According to r2SCAN ΔSCF on r2SCAN+rVV10 geometries, a surface Ti atom (bonded to 5 O, and to Cl of the adsorbate; 0.7 Å below the adsorbate-free surface's top heavy atom) beside intact adsorbed AlMe2Cl on bare anatase-phase TiO₂ (101) substrate (surface coverage 0.86 nm⁻²) (remark: its lab check passed, but had no case like this; less sure for a transition metal in a compound) has an initial-state part of the Ti 2p3/2 shift (relative to the substrate's own line) of -0.14 eV.